Calculations on HgInSbTe [R3m] (temperature: 800) with PET-MAD, by classical dynamics at 300 K yield a coefficient of linear thermal expansion (CLTE) at 300 K from MD simulations using a universal machine-learning potential of 7.5 ppm/K.

With PET-MAD, by classical dynamics at 300 K, we obtain for BaRh4Sb12 [Im-3] (temperature: 1200) a coefficient of linear thermal expansion (CLTE) at 300 K from MD simulations using a universal machine-learning potential of 8.8 ppm/K.

With PET-OMat, by classical dynamics at 300 K, we obtain for GdF$_{3}$ [P6$_{3}$/m, hexagonal] (temperature: 1200) a coefficient of linear thermal expansion (CLTE) at 300 K from MD simulations using a universal machine-learning potential of 19.4 ppm/K.

Calculations on InZr$_{3}$C [Pm$\bar{3}$m, cubic] (temperature: 1600) with PET-MAD, by classical dynamics at 300 K yield a coefficient of linear thermal expansion (CLTE) at 300 K from MD simulations using a universal machine-learning potential of 7.1 ppm/K.

With PET-MAD, by classical dynamics at 300 K, we obtain for RbK2InP2 [Ibam] (temperature: 800) a coefficient of linear thermal expansion (CLTE) at 300 K from MD simulations using a universal machine-learning potential of 24.4 ppm/K.